We ran HSE06 on Al migration by the interstitial mechanism in MgO (Fm-3m) (path: the lowest for long-range travel, charge +3) (remark: not checked against measurements) and found that its lowest principal value of the migration dipole tensor, P_saddle − ⟨P_ground⟩ with the ground state averaged over its orientations (positive when it dilates the lattice) is -1.6 eV, its intermediate principal value of the saddle-point elastic dipole tensor relative to the orientation-averaged ground state (positive = expansive) is 1.1 eV and its maximum eigenvalue of the elastic dipole difference P_saddle − ⟨Pgs⟩, with ⟨ ⟩ the average over orientations (positive = expansive) is 1.1 eV.
When Cr hopping between interstitial positions in alpha-quartz SiO2 (path: the lowest for long-range travel along one line, charge 0) is calculated with r²SCAN (remark: a rival form or path lies close; the supercell may bias an open shell's anisotropy; not checked against measurements), the lowest principal value of the migration dipole tensor, P_saddle − ⟨P_ground⟩ with the ground state averaged over its orientations (positive when it dilates the lattice) is -9.8 eV, the intermediate principal value of the saddle-point elastic dipole tensor relative to the orientation-averaged ground state (positive = expansive) is -0.9 eV and the maximum eigenvalue of the elastic dipole difference P_saddle − ⟨Pgs⟩, with ⟨ ⟩ the average over orientations (positive = expansive) is 0.9 eV.